Relaxed structures from a DFT study of these cases:
- bulk polar (Pca21) Hf0.5Zr0.5O2; ordered alloy, stress-free
- bulk bcc Cr; stress-free
- a shorted capacitor of polar (Pca21) Hf0.5Zr0.5O2 (001) between Cr(110) electrodes; 8 cation planes thick, ordered alloy, bcc Cr strained to fit the film, abrupt single-domain model

They can include metastable forms, forms that only their symmetry keeps from distorting, and reference structures, such as a clean host or a free molecule. Many lattices were held, and may come from another functional. Learned potentials proposed many of the starting structures, and made any amorphous part.

A periodic stack of film and electrode (75 Cr, 24 Hf, 96 O and 24 Zr atoms), relaxed in r2SCAN+rVV10 with its third lattice vector free:
219
Lattice="5.2469 5.0351 0 -5.2423 10.0702 0 1.0176 -2.157 30.9427" pbc="T T T"
Hf -0.165 4.941 0.005
Hf 5.076 4.966 0.022
Hf -0.146 9.999 -0.003
O -1.842 5.984 0.697
O -1.811 11.008 0.651
O 0.795 11.654 0.672
O 0.805 1.538 0.77
O 3.447 6.012 0.793
O 0.803 6.538 0.783
O -1.199 8.563 1.14
O -3.826 9.025 1.144
O 1.394 9.039 1.12
O -1.207 3.55 1.181
O 1.398 4.004 1.206
O -1.185 13.615 1.191
Hf 0.178 2.597 2.494
Zr -2.45 4.956 2.484
Zr 2.794 4.963 2.518
Hf 0.174 7.624 2.478
Zr -2.452 10.018 2.462
Hf 0.191 12.679 2.48
O 1.946 1.631 3.198
O -0.692 5.954 3.21
O 4.57 5.956 3.238
O -3.307 6.663 3.167
O 1.928 6.661 3.212
O -0.667 10.983 3.166
O -1.385 3.588 3.73
O 3.873 3.577 3.738
O 1.217 3.971 3.747
O -1.386 8.631 3.702
O -4.021 9.02 3.713
O 1.221 9.013 3.704
Zr 2.467 2.602 5.037
Hf -0.16 4.942 5.022
Hf 5.094 4.941 5.023
Zr -2.771 7.636 5.009
Zr 2.47 7.63 5.028
Hf -0.153 9.98 4.998
O 0.703 1.607 5.725
O -1.922 5.916 5.687
O 3.329 5.911 5.696
O 0.695 6.647 5.713
O -1.909 10.948 5.678
O 0.698 11.685 5.693
O -1.203 3.568 6.273
O 4.042 3.569 6.277
O 1.394 3.981 6.277
O -1.199 8.604 6.254
O -3.841 9.008 6.261
O 1.395 9.018 6.256
Hf 0.188 2.611 7.549
Zr -2.439 4.951 7.548
Hf 0.185 7.647 7.536
Zr -2.434 9.992 7.542
Hf 0.193 12.681 7.539
Zr 2.811 4.951 7.557
O 1.962 1.65 8.197
O -0.664 5.936 8.225
O 4.585 5.935 8.231
O -3.289 6.682 8.196
O 1.956 6.685 8.194
O -0.656 10.97 8.22
O -1.362 3.574 8.801
O 3.889 3.57 8.804
O 1.241 3.987 8.806
O -1.36 8.611 8.793
O -4.004 9.023 8.799
O 1.24 9.021 8.796
Zr 2.469 2.604 10.08
Hf -0.158 4.937 10.068
Hf 5.089 4.938 10.072
Zr -2.771 7.638 10.068
Zr 2.469 7.627 10.07
Hf -0.155 9.975 10.061
O 0.682 1.632 10.72
O -1.936 5.896 10.711
O 3.306 5.888 10.703
O 0.679 6.664 10.726
O -1.927 10.93 10.707
O 0.695 11.694 10.733
O -1.215 3.559 11.331
O 4.032 3.558 11.335
O 1.384 3.987 11.333
O -1.211 8.599 11.331
O -3.849 9.016 11.334
O 1.385 9.016 11.327
Hf 0.191 2.6 12.583
Zr -2.444 4.94 12.587
Zr 2.817 4.948 12.606
Hf 0.194 7.646 12.58
Zr -2.421 9.997 12.598
Hf 0.202 12.673 12.578
O 2 1.69 13.162
O -0.648 5.906 13.215
O 4.636 5.865 13.169
O -3.263 6.695 13.23
O 1.977 6.713 13.179
O -0.607 10.923 13.211
O 3.915 3.521 13.87
O -1.359 3.554 13.865
O 1.254 3.995 13.858
O -1.334 8.58 13.877
O -3.984 9.024 13.872
O 1.255 9.018 13.878
Zr 2.434 2.603 15.109
Hf 5.061 4.911 15.08
Hf -0.185 4.956 15.064
Zr 2.43 7.613 15.119
Zr -2.773 7.651 15.11
Hf -0.179 9.963 15.107
O 0.614 1.669 15.545
O 3.244 5.801 15.484
O -1.979 10.886 15.565
O -1.944 5.92 15.728
O 0.619 6.721 15.656
O 0.692 11.691 15.742
O 3.947 3.522 16.43
O -1.276 3.57 16.393
O 1.261 4.054 16.407
O -3.915 8.991 16.448
O 1.312 9.106 16.438
O -1.277 8.611 16.497
Hf 0.145 2.526 17.465
Zr 2.78 4.967 17.539
Hf 0.134 12.655 17.547
Zr -2.393 4.88 17.603
Hf 0.247 7.683 17.596
Zr -2.504 10.067 17.597
O 2.227 6.941 17.738
O 2.067 1.936 17.794
O 4.706 5.711 17.842
O -0.669 10.875 18.086
O -0.703 5.985 18.167
O -3.406 6.587 18.501
Cr 1.973 2.229 19.743
Cr 2.522 7.007 19.659
Cr 4.712 5.841 19.821
Cr -1.792 6.722 19.803
Cr 0.18 5.45 19.892
Cr 1.018 10.294 19.915
Cr -1.144 11.311 19.965
Cr -0.152 3.157 20.117
Cr 4.377 3.55 20.1
Cr 2.22 4.508 20.143
Cr -3.921 7.712 20.058
Cr -1.473 8.93 20.133
Cr 1.541 -0.144 20.153
Cr 0.616 7.972 20.247
Cr 2.988 9.18 20.189
Cr -1 4.955 22.042
Cr 3.536 5.292 22.046
Cr -3.097 5.942 22.012
Cr 0.064 11.959 22.039
Cr 0.399 -0.741 22.085
Cr 2.842 0.611 22.065
Cr 0.75 1.565 22.079
Cr -1.344 2.504 22.068
Cr 3.205 2.891 22.075
Cr 1.108 3.886 22.073
Cr 1.455 6.237 22.069
Cr -0.641 7.222 22.079
Cr -2.734 8.26 22.058
Cr 1.808 8.592 22.106
Cr -0.304 9.664 22.103
Cr 1.632 -0.103 24.12
Cr -0.473 0.897 24.139
Cr 1.976 2.241 24.146
Cr -0.123 3.234 24.119
Cr 4.42 3.589 24.125
Cr -2.21 4.247 24.087
Cr 2.326 4.583 24.129
Cr 0.239 5.582 24.114
Cr -1.867 6.601 24.109
Cr 2.683 6.917 24.14
Cr -3.963 7.614 24.089
Cr 0.579 7.928 24.111
Cr -1.512 8.964 24.098
Cr 0.934 10.302 24.1
Cr -1.168 11.314 24.127
Cr 0.406 -0.775 26.144
Cr -1.327 2.581 26.148
Cr -0.988 4.929 26.147
Cr -3.107 5.925 26.096
Cr -0.64 7.247 26.144
Cr 1.802 8.622 26.131
Cr -0.296 9.605 26.126
Cr 2.843 0.559 26.182
Cr 0.767 1.582 26.2
Cr 3.226 2.917 26.19
Cr 1.108 3.954 26.189
Cr 3.556 5.273 26.244
Cr 1.449 6.273 26.21
Cr -2.744 8.281 26.166
Cr 0.063 11.969 26.169
Cr -2.231 4.26 28.048
Cr 4.187 1.192 28.14
Cr -3.894 7.734 28.07
Cr 0.551 8.06 28.131
Cr -0.474 0.789 28.151
Cr 1.93 2.315 28.188
Cr 2.343 4.528 28.238
Cr -1.887 6.604 28.158
Cr -1.511 9.061 28.211
Cr 1.684 -0.116 28.308
Cr -0.188 3.277 28.257
Cr 4.383 3.571 28.343
Cr 0.237 5.563 28.343
Cr 2.678 7.034 28.3
Cr 0.99 10.294 28.259
O -0.548 7.008 29.516
O -0.916 1.97 29.606
O 1.795 5.89 29.596
O -3.409 6.532 29.556
O 1.7 1.233 29.761
O 4.384 2.135 29.773
Zr 3.457 0.469 30.894
Zr 3.487 5.409 30.915
Zr -1.747 5.451 30.878

A periodic stack of film and electrode (75 Cr, 24 Hf, 96 O and 24 Zr atoms), relaxed in r2SCAN+rVV10 with its third lattice vector free:
219
Lattice="5.2469 5.0351 0 -5.2423 10.0702 0 0.8243 -2.2738 30.9152" pbc="T T T"
Hf -0.208 4.89 0.013
Hf 5.012 4.905 0.042
O 0.575 11.632 0.174
O -1.933 10.866 0.605
O -1.901 5.896 0.725
O 0.75 1.464 0.78
O 3.375 5.97 0.816
O 0.745 6.511 0.78
O -1.279 8.479 1.118
O 1.311 9.04 1.123
O -1.264 3.49 1.191
O 1.333 3.941 1.199
O -3.942 8.873 1.212
O -1.275 13.534 1.188
Zr -2.538 9.96 2.432
Hf 0.115 2.532 2.497
Zr -2.509 4.887 2.495
Zr 2.708 4.919 2.512
Hf 0.105 7.582 2.472
Hf 0.068 12.668 2.522
O -3.411 6.619 3.056
O -0.74 10.916 3.119
O 1.878 1.569 3.203
O -0.763 5.909 3.216
O 4.504 5.885 3.233
O 1.853 6.613 3.213
O -1.448 3.518 3.738
O 3.798 3.517 3.738
O 1.144 3.916 3.745
O -1.472 8.578 3.68
O -4.109 8.962 3.741
O 1.148 8.959 3.709
Zr 2.381 2.549 5.043
Hf -0.239 4.888 5.022
Hf 5.014 4.895 5.036
Zr -2.852 7.583 4.986
Zr 2.386 7.582 5.035
Hf -0.242 9.925 4.981
O 0.61 11.642 5.647
O 0.621 1.56 5.723
O -2.021 5.85 5.652
O 3.243 5.856 5.688
O 0.611 6.596 5.709
O -1.991 10.891 5.664
O -1.29 8.54 6.234
O -1.289 3.516 6.275
O 3.956 3.515 6.272
O 1.308 3.931 6.277
O -3.92 8.949 6.259
O 1.302 8.974 6.253
Zr -2.523 4.899 7.543
Hf 0.101 7.598 7.531
Zr -2.517 9.938 7.535
Hf 0.111 12.628 7.529
Hf 0.104 2.563 7.553
Zr 2.727 4.901 7.557
O 1.883 1.601 8.183
O -0.746 5.88 8.204
O 4.505 5.878 8.215
O -3.37 6.634 8.173
O 1.875 6.64 8.18
O -0.732 10.91 8.197
O -1.443 3.521 8.797
O 3.81 3.513 8.796
O 1.161 3.938 8.802
O -1.441 8.557 8.781
O -4.086 8.971 8.791
O 1.161 8.972 8.789
Zr 2.384 2.553 10.077
Hf -0.243 4.887 10.063
Hf 5.006 4.885 10.066
Zr -2.857 7.588 10.061
Zr 2.384 7.577 10.067
Hf -0.238 9.924 10.053
O 0.594 1.587 10.701
O -2.024 5.841 10.691
O 3.219 5.832 10.683
O 0.591 6.62 10.708
O -2.012 10.874 10.686
O 0.608 11.648 10.713
O -1.301 3.507 11.323
O 3.946 3.505 11.326
O 1.297 3.94 11.324
O -1.298 8.546 11.319
O -3.935 8.968 11.323
O 1.297 8.97 11.319
Hf 0.109 2.552 12.575
Zr -2.528 4.889 12.579
Zr 2.734 4.899 12.599
Hf 0.11 7.598 12.572
Zr -2.504 9.948 12.589
Hf 0.119 12.624 12.57
O 1.922 1.646 13.139
O 4.557 5.811 13.147
O -0.729 5.852 13.193
O -3.343 6.65 13.21
O 1.897 6.67 13.156
O -0.687 10.869 13.191
O 1.175 3.948 13.846
O -1.439 3.504 13.854
O 3.836 3.47 13.858
O -1.415 8.529 13.864
O -4.064 8.977 13.86
O 1.175 8.971 13.868
Zr 2.353 2.557 15.099
Hf -0.267 4.909 15.052
Hf 4.979 4.864 15.07
Zr -2.857 7.603 15.1
Zr 2.348 7.565 15.109
Hf -0.262 9.913 15.097
O 0.53 1.628 15.519
O 3.158 5.749 15.456
O -2.064 10.835 15.542
O 0.533 6.679 15.632
O -2.029 5.869 15.706
O 0.607 11.645 15.72
O -1.359 3.524 16.379
O 3.865 3.474 16.412
O 1.177 4.011 16.392
O -3.999 8.943 16.434
O 1.228 9.061 16.425
O -1.363 8.562 16.484
Hf 0.063 2.483 17.45
Zr 2.7 4.918 17.525
Hf 0.049 12.606 17.534
Zr -2.475 4.835 17.592
Hf 0.167 7.638 17.584
Zr -2.591 10.021 17.584
O 2.143 6.892 17.716
O 1.988 1.893 17.767
O 4.626 5.667 17.812
O -0.787 5.941 18.147
O -0.752 10.823 18.068
O -3.487 6.543 18.48
Cr 2.442 6.957 19.644
Cr 1.891 2.187 19.723
Cr -0.613 0.761 19.8
Cr -1.873 6.685 19.787
Cr 0.093 5.403 19.873
Cr 0.939 10.247 19.9
Cr -1.225 11.271 19.946
Cr -4.002 7.671 20.038
Cr 1.465 -0.185 20.136
Cr -0.235 3.117 20.096
Cr 4.296 3.506 20.075
Cr 2.135 4.462 20.119
Cr -1.553 8.89 20.121
Cr -2.342 4.098 20.17
Cr 0.535 7.925 20.231
Cr 2.766 0.57 22.048
Cr -1.423 2.459 22.047
Cr -1.081 4.906 22.027
Cr 3.456 5.245 22.012
Cr -3.175 5.898 21.993
Cr 1.375 6.185 22.049
Cr -2.813 8.214 22.041
Cr -0.013 11.92 22.02
Cr 0.32 -0.789 22.068
Cr 0.668 1.516 22.058
Cr 3.121 2.841 22.053
Cr 1.029 3.838 22.056
Cr -0.725 7.178 22.064
Cr 1.725 8.541 22.086
Cr -0.387 9.623 22.083
Cr 1.549 -0.153 24.105
Cr -0.557 0.853 24.118
Cr 1.894 2.189 24.139
Cr -0.202 3.18 24.103
Cr 4.325 3.56 24.083
Cr -2.288 4.202 24.071
Cr 2.245 4.527 24.11
Cr 0.148 5.527 24.097
Cr -1.95 6.552 24.099
Cr 2.605 6.851 24.101
Cr -4.038 7.567 24.082
Cr 0.492 7.876 24.073
Cr -1.594 8.92 24.089
Cr 0.854 10.256 24.074
Cr -1.253 11.273 24.117
Cr 1.749 8.508 26.036
Cr 0.314 -0.807 26.13
Cr -1.412 2.512 26.141
Cr -1.08 4.881 26.135
Cr -3.171 5.842 26.136
Cr -0.737 7.192 26.135
Cr -0.329 9.558 26.112
Cr -0.05 12.016 26.059
Cr 2.767 0.509 26.193
Cr 0.68 1.53 26.198
Cr 3.121 2.869 26.195
Cr 1.004 3.898 26.185
Cr 3.468 5.212 26.241
Cr 1.374 6.198 26.154
Cr -2.801 8.231 26.152
O 0.591 10.835 27.45
Cr -2.342 4.233 28.042
Cr -3.985 7.657 28.045
Cr 0.474 8.017 27.986
Cr -1.133 11.132 28.131
Cr 1.575 -0.233 28.236
Cr -0.589 0.727 28.196
Cr 1.812 2.25 28.197
Cr -0.323 3.191 28.246
Cr 2.2 4.472 28.231
Cr -1.598 8.937 28.225
Cr 4.254 3.491 28.339
Cr 0.095 5.544 28.338
Cr -1.848 6.579 28.29
Cr 2.545 6.98 28.291
Cr 1.119 9.79 29.141
O -1.109 1.904 29.609
O 1.597 5.828 29.599
O -3.42 6.641 29.596
O 1.452 1.074 29.705
O 4.137 2.008 29.766
Zr 3.207 0.272 30.836
Hf 0.538 7.537 30.784
Zr -1.978 5.231 30.883
Zr 3.25 5.272 30.908
